First-principles data

Be3Hg2S6Zn [P3m1]
functional: LDA
calculated band-gap energy: 0.19 eV

IrPt3Rh4 [R-3m], at 1.5 GPa
functional: PET-OMat-S (machine-learned potential)
minimum optical phonon frequency ω_min at the Γ point (imaginary modes negative): 98.74 cm^-1

CY2 electride [R-3m], +4.5% shear, axes [11-20] and [1-100]
functional: optPBE-vdW
minimum optical phonon frequency ω_min at the Γ point (imaginary modes negative): 126.2 cm^-1

F6GeLi2 [P-31m]
functional: PET-MAD-S 1.6 (machine-learned potential)
lattice thermal conductivity at 300 K, averaged over x, y and z: 3.785 W/(m K)
in-plane (⊥ c) lattice thermal conductivity at 300 K: 3.459 W/(m K)
phonon thermal conductivity along the c-axis at 300 K: 4.436 W/(m K)
average lattice thermal conductivity of the isotopically pure crystal at 300 K: 3.808 W/(m K)

ordered PbS0.25Te0.75 [C2/m], uniaxially strained by +0.75% along [010]
functional: GFN1-xTB (tight binding)
strain energy Es: 0.278 meV/atom
uniaxial stress σ (positive in tension): 0.431 GPa

AlNbO4 [Pnc2], uniaxially strained by +1.6% along [100]
functional: vdW-DF-cx
strain energy Es: 2.337 meV/atom
uniaxial stress σ (positive in tension): 4.883 GPa

Mn2N [P63/mmc], biaxial ε∥ = +3.6%, (0001) plane
functional: vdW-DF
DOS within ~0.2 eV of EF: 0.910 states/eV per atom
strain energy Es: 36.83 meV/atom
average of the two in-plane principal stresses (tension taken as positive): 16.97 GPa

Ru2ScZr [P4/mmm]
functional: HISS+SOC
volume: 16.6 Å3/atom

Na2O6SnTe [R3]
functional: PBEsol
Voigt–Reuss–Hill shear modulus: 35.14 GPa
E_Hill: 90.94 GPa
C11: 193.9 GPa
C12: 89.67 GPa
C13: 24.77 GPa

K2S4SnTh [P2/m]
functional: vdW-DF-cx
average electron effective mass: 0.93 m₀

La3OSn [Pm-3m], biaxial ε∥ = +1.6%, (001) plane
functional: r2SCAN
volume: 26.5 Å3/atom

H4PF [P-43m]
functional: QSGW
calculated band-gap energy: 9.26 eV

CuNa2NbS4 [I-42m]
functional: mBJ
remark: doubtful
average electron effective mass: 1.12 m₀

HfPdCuIn [F-43m], +4.5% biaxial strain in the (110) plane
functional: r2SCAN
DOS within ~0.2 eV of EF: 0.395 states/eV per atom
mean Fermi velocity ⟨vF⟩: 5.162 10⁵ m/s
strain energy Es: 41.88 meV/atom
average of the two in-plane principal stresses (tension taken as positive): 8.086 GPa

Ba2CaSrTe4 [I4/mmm]
functional: r2SCAN
ε(0): 15.0

C4Hf3Nb [Pm-3m]
functional: HSE03
minimum optical phonon frequency ω_min at the Γ point (imaginary modes negative): 162.4 cm^-1